Computed values

## Ge<sub>6</sub>Mg<sub>5</sub>O<sub>18</sub>Pb (P1), intermediate pair configuration
Hartree-Fock results
calculated widest gap near the Fermi level: 10.60 eV
calculated gap between filled and empty levels: 10.60 eV

## Ag<sub>2</sub>GeIn<sub>2</sub>Se<sub>6</sub> (Cc), aluminum substitutional on germanium, on 1 of 4 sublattice sites
DFT (PBEsol) results
calculated widest gap near the Fermi level: 0.201 eV
calculated gap between filled and empty levels: 0.000 eV
experiment: undoped Ag2GeIn2Se6 (Cc): optical gap = 1.55 eV (single crystal, 300 K)

## AlIn<sub>6</sub>Sb<sub>7</sub> (P1), neutral indium vacancy (site 2 of 6), supercell of 28 atoms
r2SCAN meta-GGA results
calculated widest gap near the Fermi level: 0.317 eV
calculated gap between filled and empty levels: 0.000 eV

## ThTa2O7 (P-1), neutral O vacancy (site 4 of 7), 40-atom cell
HSE06 hybrid DFT results
remark: doubtful
calculated widest gap near the Fermi level: 3.377 eV
net spin moment of the cell: 0.500 μB
largest spin moment on one atom: 0.067 μB

## As<sub>2</sub>BeGeNa<sub>2</sub> (P3m1), neutral native germanium interstitial, supercell of 54 atoms
r²SCAN+rVV10 results
calculated widest gap near the Fermi level: 0.815 eV
calculated gap between filled and empty levels: 0.000 eV

## In5Ga2P5As2 (Imm2), neutral In vacancy (site 4 of 5), 28-atom cell
HSE06 hybrid DFT results
calculated widest gap near the Fermi level: 0.900 eV
calculated gap between filled and empty levels: 0.000 eV

## I<sub>2</sub>O<sub>15</sub>S<sub>4</sub> (P1), selenium substitutional on iodine (site 1 of 2), dopant: Se, 25%
HSE06+D3(BJ) results
remark: doubtful
calculated widest gap near the Fermi level: 2.098 eV

## Cd<sub>3</sub>PbSSe<sub>3</sub> (Pmm2)
r²SCAN+rVV10 results
calculated widest gap near the Fermi level: 1.133 eV
calculated gap between filled and empty levels: 1.133 eV